With HSE06, we obtain for tetragonal LaSi₂Sb in P4/mmm (remark: doubtful) a mean density of states in a window of roughly ±0.4 eV centred on E_F of 0.523 states/eV per atom.
Calculations on tetragonal SrCa₂LaNi in P4/mmm with PBEsol yield a mean density of states in a window of roughly ±0.4 eV centred on E_F of 0.907 states/eV per atom.
With HSEsol+SOC, we obtain for monoclinic Hf₂ZrTi₃N₆ in C2/m (external pressure of 6 GPa) a mean density of states in a window of roughly ±0.4 eV centred on E_F of 0.299 states/eV per atom.
Calculations on tetragonal ordered HfSb₀.₂₅As₀.₇₅Bi in I4mm with revTPSS (remark: doubtful) yield a mean density of states in a window of roughly ±0.4 eV centred on E_F of 0.233 states/eV per atom.
With N12, we obtain for MnNiO2 in Cmmm (on the lattice of MgNiO2) a mean density of states in a window of roughly ±0.4 eV centred on E_F of 0.655 states/eV per atom, a spin polarisation near the Fermi level of 11.28 % and a maximum spin magnetic moment on a single atom of 3.769 μ_B.
Calculations on BaAg2Sb4 in Fddd with PBEsol yield a mean density of states in a window of roughly ±0.4 eV centred on E_F of 0.256 states/eV per atom.
Calculations on MnCo2Sn in P4/mmm with SCAN+rVV10 yield a mean density of states in a window of roughly ±0.4 eV centred on E_F of 0.661 states/eV per atom, a spin polarisation near the Fermi level of -5.99 % and a maximum spin magnetic moment on a single atom of 3.465 μ_B. Experiment gives MnCo2Sn (L2_1, Fm-3m) an ordered moment of 4 μB (for Mn).
Calculations on ZrNbN2 in P-6 with optB86b-vdW yield a mean density of states in a window of roughly ±0.4 eV centred on E_F of 0.434 states/eV per atom.
Calculations on InGa2PSb2 in Cm with r²SCAN-L yield a mean density of states in a window of roughly ±0.4 eV centred on E_F of 0.083 states/eV per atom.
Calculations on cubic TiSi in Fm3̄m with LDA (VWN) yield a mean density of states in a window of roughly ±0.4 eV centred on E_F of 0.382 states/eV per atom.
Calculations on trigonal B₅AlAs₂Sb₄ in P3m1 with HSE06 yield a mean density of states in a window of roughly ±0.4 eV centred on E_F of 0.109 states/eV per atom.
With OFR2, we obtain for AgCr4NiTe8 in F-43m a mean density of states in a window of roughly ±0.4 eV centred on E_F of 0.451 states/eV per atom, a spin polarisation near the Fermi level of 30.13 % and a maximum spin magnetic moment on a single atom of 3.001 μ_B.